DFT results

formula  theory  remark  log10 of the doping limit in cm⁻³
Be-doped (10^19.28 cm⁻³) GaAs alloyed with 6% GaSb and grown at 590 °C with an anion share of 0.7  Ours   (r²SCAN)  in holes, at the solubility limit  20.30